Simulation summary

a-HfO₂ functionalized with OH at 6.7 groups/nm², C atom (in C9H21O3Ti; bonded to 3 H and C; one of 6 alike) of the adsorbed product of the step O-H* + Ti(OiPr)4 → O-Ti(OiPr)3* + iPrOH, surface concentration Γ = 0.84 nm⁻² by r2SCAN ΔSCF on r2SCAN+rVV10 geometries (remark: its lab check passed, but had no case like this; one small patch, and a learned potential made the glass; the product may have lower forms) => C 1s BE (vs. E_vac of the adsorbate-free surface, one-point calibration to experiment) 289.44 eV
clean Si₀.₅Ge₀.₅(100)-p(2×2) with buckled dimers, C atom (bonded to H and 2 C, and to Ge of the surface) of intact adsorbed RuCp2, surface concentration Γ = 0.82 nm⁻² by HSE06 ΔSCF on r2SCAN+rVV10 geometries (remark: its lab check passed, but had no case like this; one random arrangement of the alloy; partly dissociated, with a bond stretched by over 18%) => C 1s BE (vs. E_vac of the adsorbate-free surface, one-point calibration to experiment) 289.28 eV
bare α-Al₂O₃ (1-102) substrate, C atom (in C2H5S; bonded to 3 H and C) of reacted EtSH (split into C2H5S (on Al) and H (on O)), surface concentration Γ = 0.82 nm⁻² by HSE06 ΔSCF on r2SCAN+rVV10 geometries (remark: its lab check passed, but had no case like this; other products may be lower) => C 1s BE (vs. E_vac of the adsorbate-free surface, one-point calibration to experiment) 289.99 eV
clean TiN(100), C atom (bonded to 2 H, N and C) of intact adsorbed HNEtMe, surface concentration Γ = 0.86 nm⁻² by RPBE ΔSCF on r2SCAN+rVV10 geometries (remark: its lab check passed, but had no case like this; the hole is probably overscreened in this small cell) => C 1s binding energy (referenced to the Fermi level, calibrated to one measured line) 287.18 eV
adsorbate-free W (110) facet, C atom (bonded to 2 H and C, and to 3 W of the surface) of intact adsorbed C2H4, surface concentration Γ = 0.88 nm⁻² by r2SCAN ΔSCF on r2SCAN+rVV10 geometries (remark: its lab check passed, but had no case like this) => C 1s binding energy (referenced to the Fermi level, calibrated to one measured line) 284.54 eV
hydroxylated (-111) face of monoclinic-phase ZrO₂ bearing 4.5 bridging OH groups per square nanometer, C atom (bonded to H, O and 2 C) of intact adsorbed AlMe2(OiPr), surface concentration Γ = 0.75 nm⁻² by HSE06 ΔSCF on r2SCAN+rVV10 geometries (remark: its lab check passed, but had no case like this; a bond of the surface opens) => C 1s BE (vs. E_vac of the adsorbate-free surface, one-point calibration to experiment) 291.04 eV
adsorbate-free Rh (111) facet, C atom (in CH3; bonded to 3 H, and to 2 Rh of the surface) of the adsorbed product of the step AlMe3 → AlMe2* + Me*, surface concentration Γ = 1.01 nm⁻² by RPBE ΔSCF on r2SCAN+rVV10 geometries (remark: its lab check passed, but had no case like this; the product may have lower forms) => C 1s binding energy (referenced to the Fermi level, calibrated to one measured line) 283.91 eV
bare C54-TiSi2(001), C atom (bonded to 3 H and C; one of 3 alike) of intact adsorbed SiH3(NiPr2), coverage 0.64 per nm² by PBEsol ΔSCF on r2SCAN+rVV10 geometries (remark: its lab check passed, but had no case like this; the thin slab distorts; the surface is metastable, as it has a lower form; a bond of the surface opens; the hole is probably overscreened in this small cell; a charge-transfer final state, so the main line may lie higher) => C 1s binding energy (referenced to the Fermi level, calibrated to one measured line) 285.01 eV
bare (010) β-Ga₂O₃, C atom (bonded to H and 2 C; one of 5 alike) of intact adsorbed aniline, surface concentration Γ = 0.73 nm⁻² by r2SCAN ΔSCF on r2SCAN+rVV10 geometries (remark: its lab check passed, but had no case like this; the surface is metastable, as it has a lower form) => C 1s BE (vs. E_vac of the adsorbate-free surface, one-point calibration to experiment) 290.99 eV
adsorbate-free Mo (110) facet, C atom (bonded to H and 2 C, and to 2 Mo of the surface; one of 2 alike) of intact adsorbed Ru(acac)3, surface concentration Γ = 0.65 nm⁻² by RPBE ΔSCF on r2SCAN+rVV10 geometries (remark: its lab check passed, but had no case like this; partly dissociated, with a bond stretched by over 18%; at best metastable, as a reacted form is lower) => C 1s binding energy (referenced to the Fermi level, calibrated to one measured line) 284.38 eV
rutile SnO₂(110) bearing terminal and bridging OH at 4.7 and 4.7 nm⁻² respectively, C atom (in CH3O3S; bonded to 3 H and S) of the adsorbed product of the step OH* + MeSO3H → O3SMe* + H2O, surface concentration Γ = 0.78 nm⁻² by HSE06 ΔSCF on r2SCAN+rVV10 geometries (remark: its lab check passed, but had no case like this; the product may have lower forms) => C 1s BE (vs. E_vac of the adsorbate-free surface, one-point calibration to experiment) 290.77 eV
adsorbate-free Si(111) (2×2) surface with adatoms and rest atoms, C atom (in C5H7O2; bonded to O and 2 C; one of 2 alike) of reacted acetylacetone (enol) (split into C5H7O2 (on Si) and H (on Si)), surface concentration Γ = 0.65 nm⁻² by HSE06 ΔSCF on r2SCAN+rVV10 geometries (remark: the real surface's full reconstruction is left out; other products may be lower; less sure, as electrons probably drifted into a level that the hole pulls down) => C 1s BE (vs. E_vac of the adsorbate-free surface, one-point calibration to experiment) 291.35 eV
clean (10-10) surface of wurtzite ZnO, C atom (in C5H7O2; bonded to 3 H and C; one of 2 alike) of reacted acetylacetone (enol) (split into C5H7O2 (on Zn) and H (on O)), surface concentration Γ = 0.75 nm⁻² by r2SCAN ΔSCF on r2SCAN+rVV10 geometries (remark: other products may be lower) => C 1s BE (vs. E_vac of the adsorbate-free surface, one-point calibration to experiment) 290.27 eV
adsorbate-free Cu (111) facet, C atom (bonded to N and 3 C; one of 2 alike) of intact adsorbed SiH2(NHtBu)2, surface concentration Γ = 0.67 nm⁻² by r2SCAN ΔSCF on r2SCAN+rVV10 geometries (remark: its lab check passed, but had no case like this; a charge-transfer final state, so the main line may lie higher) => C 1s binding energy (referenced to the Fermi level, calibrated to one measured line) 286.35 eV
silanol-terminated SiO₂ (α-cristobalite, (101) face) with 4.9 single ≡Si–OH sites per nm², C atom (in C4H12NO3Si; bonded to 3 H and O) of the adsorbed product of the step O-SiMe2(NMe2)* + O3 → O-SiMe(NMe2)(OOOMe)* (earlier: SiMe2(NMe2)2 binds at O-H and loses NMe2 as HNMe2), surface concentration Γ = 0.61 nm⁻² by HSE06 ΔSCF on r2SCAN+rVV10 geometries (remark: its lab check passed, but had no case like this; the product may have lower forms) => C 1s BE (vs. E_vac of the adsorbate-free surface, one-point calibration to experiment) 291.64 eV
a-Ta₂O₅ functionalized with OH at 4.7 groups/nm², C atom (in C8H20N2OTa; bonded to 3 H and C; C-C 1.53 Å; one of 4 alike) of the adsorbed product of the step O-Ta(NtBu)(NEt2)2* + H2O → O-Ta(NtBu)(NEt2)(OH)* + HNEt2 (earlier: Ta(NtBu)(NEt2)3 binds at O-H and loses NEt2 as HNEt2), surface concentration Γ = 0.79 nm⁻² by PBEsol ΔSCF on r2SCAN+rVV10 geometries (remark: its lab check passed, but had no case like this; one small patch, and a learned potential made the glass; the surface is metastable, as it has a lower form; the product may have lower forms) => C 1s BE (vs. E_vac of the adsorbate-free surface, one-point calibration to experiment) 288.89 eV